Task: estimate the HSE result for a Co interstitial in ZB indium(III) arsenide.
Answer: nearest-neighbour Co–As distance, charge state +2 2.54 Å and nearest-neighbour Co–As distance, charge state +1 2.48 Å